{"formula": "Ru at the Ir(111)/3C-SiC(111) coincidence interface with Si-terminated SiC", "case": "area per solute 0.77 nm², supercell with 4:3 surface cells, rotation angle 30°, in-plane strains in SiC of 1.9% and 1.9%", "xc": "r2SCAN meta-GGA", "remark": "this method missed its lab check; an idealized interface, with no sites tried inside the SiC; the conductor would break within itself first; includes a transfer of charge that parted faces wouldn't have", "Rice-Wang ΔW_sep per solute, solute retained on the cleaved SiC surface (< 0 embrittling) [eV]": 0.39, "W_sep(segregated) − W_sep(clean) per unit area, solute on the SiC fracture surface [J/m^2]": 0.08}
{"formula": "F at the Cu(111)/Ta-terminated rock-salt TaN(111) coincidence interface", "case": "area per solute 0.72 nm², supercell with 13:9 surface cells, rotation angle 13.9°, in-plane strains in TaN of -2.3% and -2.3%", "xc": "r2SCAN meta-GGA", "remark": "this method missed its lab check; an idealized interface, with no sites tried inside the TaN; the partner has distorted; the conductor would break within itself first", "Rice-Wang change in work of separation per solute atom, solute on the Cu fracture surface (negative if embrittling) [eV]": -0.93, "ΔW_sep per unit area, solute staying with the Cu slab on separation [J/m^2]": -0.21}
{"formula": "S substituting for Mo at the coincidence interface of tetragonal MoSi2(110) with O-terminated α-quartz SiO2(0001)", "case": "one solute atom per 1.59 nm², matched at 9:7 surface cells, rotated by 19°, SiO2 strained by 4.4% and 4%", "xc": "GGA-PBEsol", "remark": "the same calculation in r2SCAN missed its lab check; an idealized interface, with no sites tried inside the SiO2; the partner has distorted; the conductor would break within itself first; the fracture surfaces are metastable; the bare oxygen-rich face may have a lower form", "Rice-Wang ΔW_sep per solute, solute retained on the cleaved MoSi2 surface (< 0 embrittling) [eV]": -0.84}
{"formula": "interstitial N at the coincidence interface of C54 TiSi2(001) with two sheets of graphene", "case": "0.59 nm² per solute atom, 1:4 surface-cell supercell match, 0.1° in-plane twist, strain of -2.8% and -3.4% applied to graphene, a < b < c", "xc": "RPBE+D4", "remark": "the same calculation in r2SCAN missed its lab check; an idealized interface, with no sites tried inside the graphene; may depend strongly on the coverage; the fracture surfaces are metastable", "Rice-Wang ΔW_sep per solute, solute retained on the cleaved TiSi2 surface (< 0 embrittling) [eV]": -0.73}
{"formula": "Cl-doped Σ5 (310)[001] symmetric tilt grain boundary of bcc W", "case": "0.79 nm² per solute atom", "xc": "RPBE", "remark": "only its sign in r2SCAN was checked against measurements", "Rice-Wang strengthening energy per solute atom (positive = strengthening, negative = embrittling), solute left at its as-cleaved site [eV]": -5.14}
{"formula": "W at the Ir(111)/TaN(0001) coincidence interface with N-terminated WC-type TaN", "case": "area per solute 1.02 nm², supercell with 16:13 surface cells, rotation angle 13.9°, in-plane strains in TaN of 2.7% and 2.7%", "xc": "RPBE", "remark": "the same calculation in r2SCAN missed its lab check; an idealized interface, with no sites tried inside the TaN; the fracture surfaces are metastable", "Rice-Wang change in work of separation per solute atom, solute on the Ir fracture surface (negative if embrittling) [eV]": -0.09}
{"formula": "Ni at the coincidence-site interface formed by Cu(111) and wurtzite-type AlN(000-1) with N termination", "case": "area per solute 0.72 nm², supercell with 13:9 surface cells, rotation angle 13.9°, in-plane strains in AlN of -2.2% and -2.2%", "xc": "GGA-PBEsol", "remark": "the same calculation in r2SCAN missed its lab check; an idealized interface, with no sites tried inside the AlN; the cell's two interfaces act on each other across the thin layer; the conductor would break within itself first; the fracture surfaces are metastable", "Rice-Wang change in work of separation per solute atom, solute on the Cu fracture surface (negative if embrittling) [eV]": 0.05}
{"formula": "Ge at the Σ9 (114)[1-10] symmetric tilt grain boundary in fcc Rh", "case": "one solute atom per 1.23 nm²", "xc": "GGA-PBEsol", "remark": "only its sign in r2SCAN was checked against measurements; the fracture surfaces are metastable", "effect of solute on work of separation, per solute atom, Rice-Wang (positive = cohesion-enhancing, negative = embrittling), ground-state solute site on either fracture surface [eV]": -1.10}
{"formula": "W atom at the Cu/Ta2N coincidence interface with Cu(111) parallel to Ta-terminated trigonal Ta2N(0001)", "case": "area per solute 0.72 nm², supercell with 13:9 surface cells, rotation angle 13.9°, in-plane strains in Ta2N of -1.2% and -1.2%", "xc": "GGA-PBEsol", "remark": "the same calculation in r2SCAN missed its lab check; an idealized interface, with no sites tried inside the Ta2N; the conductor would break within itself first", "Rice-Wang change in work of separation per solute atom, solute on the Cu fracture surface (negative if embrittling) [eV]": 0.80}
{"formula": "W_Si at the Σ9 (221)[1-10] STGB in fluorite-structured CoSi2", "case": "1.27 nm² per solute atom", "xc": "GGA-PBEsol", "remark": "not checked against measurements", "Rice-Wang strengthening energy per solute atom (positive = strengthening, negative = embrittling), solute left at its as-cleaved site [eV]": 1.98}
{"formula": "Ti_Al at the Σ5 (210)[001] STGB of CsCl-type NiAl", "case": "0.73 nm² per solute atom", "xc": "RPBE", "remark": "not checked against measurements", "effect of solute on work of separation, per solute atom, Rice-Wang (positive = cohesion-enhancing, negative = embrittling), ground-state solute site on either fracture surface [eV]": 0.44}
{"formula": "grain-boundary B in fcc Cu (Σ17 symmetric tilt, (410) plane, [001] axis)", "case": "0.79 nm² per solute atom", "xc": "GGA-PBEsol", "remark": "only its sign in r2SCAN was checked against measurements", "effect of solute on work of separation, per solute atom, Rice-Wang (positive = cohesion-enhancing, negative = embrittling), ground-state solute site on either fracture surface [eV]": 0.56}
{"formula": "interfacial Ni in coherently matched Rh(111)/Ru(0001)", "case": "1 solute per 0.75 nm², 1:1 surface unit cell match, twist angle 0°, Ru strain -0.6% and -0.6%", "xc": "RPBE", "remark": "the same calculation in r2SCAN missed its lab check; an idealized interface, with no sites tried inside the Ru; the conductor would break within itself first", "Rice-Wang change in work of separation per solute atom, solute on the Ru fracture surface (negative if embrittling) [eV]": 0.36}
{"formula": "In at the bcc Mo Σ3(110) twist grain boundary", "case": "0.84 nm² per solute atom", "xc": "r2SCAN meta-GGA", "remark": "only its sign was checked against measurements", "effect of solute on work of separation, per solute atom, Rice-Wang (positive = cohesion-enhancing, negative = embrittling), ground-state solute site on either fracture surface [eV]": -2.05, "Δ(2γ_int), solute at its most stable site on either fracture surface [J/m^2]": -0.39}
{"formula": "Ru in place of Si at the coincidence-lattice heterointerface of C54 TiSi2(001) and body-centred cubic Ta(110)", "case": "one solute atom every 1.18 nm², tantalum strained 1.6% and 0.2% to fit a 6:15 ratio of surface cells at 10.7° rotation, in the setting with a shortest and c longest", "xc": "GGA-PBEsol", "remark": "the same calculation in r2SCAN missed its lab check; an idealized interface, with no sites tried inside the Ta; the conductor would break within itself first", "Rice-Wang change in work of separation per solute atom, solute on the Ta fracture surface (negative if embrittling) [eV]": 1.51}
{"formula": "Mg at the Rh(111)/3C-SiC(111) coincidence interface with Si-terminated SiC", "case": "area per solute 0.75 nm², supercell with 4:3 surface cells, rotation angle 30°, in-plane strains in SiC of 0.7% and 0.7%", "xc": "r2SCAN meta-GGA", "remark": "this method missed its lab check; an idealized interface, with no sites tried inside the SiC; the conductor would break within itself first", "Rice-Wang change in work of separation per solute atom, solute on the Rh fracture surface (negative if embrittling) [eV]": -0.36, "ΔW_sep per unit area, solute staying with the Rh slab on separation [J/m^2]": -0.08}
{"formula": "Sn at the coincidence interface of Ir(111) with N-terminated TiN(111)", "case": "one solute atom per 1.02 nm², matched at 16:13 surface cells, rotated by 13.9°, TiN strained by 0.8% and 0.8%", "xc": "RPBE", "remark": "the same calculation in r2SCAN missed its lab check; an idealized interface, with no sites tried inside the TiN", "Rice-Wang change in work of separation per solute atom, solute on the Ir fracture surface (negative if embrittling) [eV]": -1.28}
{"formula": "interstitial B at the coincidence interface of Si-terminated NiSi2(111) with O-terminated α-quartz SiO2(0001)", "case": "area per solute 0.88 nm², supercell with 7:4 surface cells, rotation angle 19.1°, in-plane strains in SiO2 of 2.4% and 2.4%", "xc": "RPBE", "remark": "the same calculation in r2SCAN missed its lab check; an idealized interface, with no sites tried inside the SiO2; the partner has distorted; may depend strongly on the coverage; the conductor would break within itself first; the bare oxygen-rich face may have a lower form", "Rice-Wang ΔW_sep per solute, solute retained on the cleaved NiSi2 surface (< 0 embrittling) [eV]": -0.59}
{"formula": "W substituting for Al at the coincidence interface of Al3Sc(111) with O-terminated α-quartz SiO2(0001)", "case": "one solute atom per 0.87 nm², matched at 3:4 surface cells, rotated by 30°, SiO2 strained by 1.7% and 1.7%", "xc": "GGA-PBEsol", "remark": "the same calculation in r2SCAN missed its lab check; an idealized interface, with no sites tried inside the SiO2; the partner has distorted; a lower structure may exist; the conductor would break within itself first; the fracture surfaces are metastable; the bare oxygen-rich face may have a lower form", "Rice-Wang ΔW_sep per solute, solute retained on the cleaved Al3Sc surface (< 0 embrittling) [eV]": 0.23}
{"formula": "Cu at the coincidence interface of Ru(0001) with β-Si3N4(0001)", "case": "area per solute 1.58 nm², supercell with 25:3 surface cells, rotation angle 30°, in-plane strains in Si3N4 of 2.6% and 2.6%", "xc": "r2SCAN meta-GGA", "remark": "this method missed its lab check; an idealized interface, with no sites tried inside the Si3N4; the fracture surfaces are metastable; includes a transfer of charge that parted faces wouldn't have", "Rice-Wang ΔW_sep per solute, solute retained on the cleaved Si3N4 surface (< 0 embrittling) [eV]": 0.51, "W_sep(segregated) − W_sep(clean) per unit area, solute on the Si3N4 fracture surface [J/m^2]": 0.05}
{"formula": "Mn substituting for Ni at the NiAl(110)/Ta-terminated WC-type TaN(0001) coincidence interface", "case": "area per solute 1.51 nm², supercell with 13:20 surface cells, rotation angle 16.1°, in-plane strains in TaN of 1.5% and -0.6%", "xc": "RPBE", "remark": "the same calculation in r2SCAN missed its lab check; an idealized interface, with no sites tried inside the TaN; the conductor would break within itself first", "Rice-Wang ΔW_sep per solute, solute retained on the cleaved NiAl surface (< 0 embrittling) [eV]": 0.22}
{"formula": "Ge on Al sites at the (211) twin boundary in θ-CuAl2", "case": "0.74 nm² per solute atom", "xc": "RPBE", "remark": "not checked against measurements", "effect of solute on work of separation, per solute atom, Rice-Wang (positive = cohesion-enhancing, negative = embrittling), ground-state solute site on either fracture surface [eV]": -0.40}
{"formula": "Cu in bcc Ta at the Σ = 3 symmetric tilt boundary, GB plane (112), rotation axis [1-10]", "case": "0.80 nm² per solute atom", "xc": "GGA-PBEsol", "remark": "only its sign in r2SCAN was checked against measurements", "effect of solute on work of separation, per solute atom, Rice-Wang (positive = cohesion-enhancing, negative = embrittling), ground-state solute site on either fracture surface [eV]": -1.29}
{"formula": "chlorine at the coincidence-lattice interface between the (111) face of Cu and the (110) face of Mo", "case": "1 solute per 1.11 nm², 10:8 surface unit cell match, twist angle 5.3°, Mo strain 0.3% and -1.7%", "xc": "GGA-PBEsol", "remark": "the same calculation in r2SCAN missed its lab check; an idealized interface, with no sites tried inside the Mo; the conductor would break within itself first", "Rice-Wang change in work of separation per solute atom, solute on the Cu fracture surface (negative if embrittling) [eV]": -3.07}
{"formula": "Al at the Mo(110)/TaN(0001) coincidence interface with N-terminated WC-type TaN", "case": "area per solute 1.05 nm², supercell with 15:14 surface cells, rotation angle 0.4°, in-plane strains in TaN of 1.4% and -0.7%", "xc": "r2SCAN meta-GGA", "remark": "this method missed its lab check; an idealized interface, with no sites tried inside the TaN; the fracture surfaces are metastable", "Rice-Wang ΔW_sep per solute, solute retained on the cleaved TaN surface (< 0 embrittling) [eV]": -1.36, "W_sep(segregated) − W_sep(clean) per unit area, solute on the TaN fracture surface [J/m^2]": -0.21}
{"formula": "Mn_Si at the coincidence interface of tetragonal MoSi2(110) with 3C-SiC(111) terminated by Si", "case": "area per solute 0.71 nm², supercell with 4:9 surface cells, rotation angle 0.1°, in-plane strains in SiC of -2% and -2.3%", "xc": "GGA-PBEsol", "remark": "the same calculation in r2SCAN missed its lab check; an idealized interface, with no sites tried inside the SiC; includes a transfer of charge that parted faces wouldn't have", "Rice-Wang ΔW_sep per solute, solute retained on the cleaved SiC surface (< 0 embrittling) [eV]": 1.02}
{"formula": "Mg substituting for Ni at the Σ5 (310)[001] symmetric tilt grain boundary in fluorite NiSi2", "case": "one solute atom per 0.92 nm²", "xc": "r2SCAN meta-GGA", "remark": "not checked against measurements; may depend strongly on the coverage; the fracture surfaces are metastable; the cut leaves faces that lie above the crystal's plain ones", "Rice-Wang strengthening energy per solute atom (positive = strengthening, negative = embrittling), solute left at its as-cleaved site [eV]": -0.82, "segregation-induced change in ideal work of fracture per unit area, solute staying at its as-cleaved site [J/m^2]": -0.14, "energy to transfer the solute from a substitutional site in bulk NiSi2 to the free-surface site where cleavage leaves it [eV]": -3.87}
{"formula": "tungsten atom replacing rhodium at the Σ3 [1-10](111) symmetric tilt grain boundary in RhAl of CsCl type", "case": "0.61 nm² per solute atom", "xc": "RPBE", "remark": "not checked against measurements; the fracture surfaces are metastable", "Rice-Wang strengthening energy per solute atom (positive = strengthening, negative = embrittling), solute left at its as-cleaved site [eV]": 1.18}
{"formula": "Co substituting for W at the (211) twin boundary in C11b WSi2", "case": "one solute atom per 0.85 nm²", "xc": "GGA-PBEsol", "remark": "not checked against measurements", "effect of solute on work of separation, per solute atom, Rice-Wang (positive = cohesion-enhancing, negative = embrittling), ground-state solute site on either fracture surface [eV]": -1.53}
{"formula": "interstitial B at the coincidence interface of Al-terminated θ-CuAl2(001) with Ti(0001)", "case": "one solute atom per 1.08 nm², matched at 3:15 surface cells, rotated by 15°, Ti strained by 0.1% and -3.6%", "xc": "RPBE", "remark": "the same calculation in r2SCAN missed its lab check; an idealized interface, with no sites tried inside the Ti; the partner has distorted; may depend strongly on the coverage; the interface was relaxed in a higher electronic state; a lower, rearranged form isn't counted; the conductor would break within itself first; the fracture surfaces are metastable", "Rice-Wang change in work of separation per solute atom, solute on the Ti fracture surface (negative if embrittling) [eV]": 0.38}
{"formula": "Ti on Mo at the coincident-site interface of tetragonal MoSi2 (110) and β Si3N4 (0001)", "case": "area per solute 0.53 nm², supercell with 3:1 surface cells, rotation angle 29.9°, in-plane strains in Si3N4 of 3.1% and 2.8%", "xc": "r2SCAN meta-GGA", "remark": "this method missed its lab check; an idealized interface, with no sites tried inside the Si3N4; the fracture surfaces are metastable", "Rice-Wang ΔW_sep per solute, solute retained on the cleaved MoSi2 surface (< 0 embrittling) [eV]": -0.37, "W_sep(segregated) − W_sep(clean) per unit area, solute on the MoSi2 fracture surface [J/m^2]": -0.11}
{"formula": "Se at the coincidence interface of Cu(111) with N-terminated TiN(111)", "case": "one solute atom per 0.66 nm², matched at 4:3 surface cells, rotated by 30°, TiN strained by -2.4% and -2.4%", "xc": "GGA-PBEsol", "remark": "the same calculation in r2SCAN missed its lab check; an idealized interface, with no sites tried inside the TiN", "Rice-Wang change in work of separation per solute atom, solute on the Cu fracture surface (negative if embrittling) [eV]": -2.14}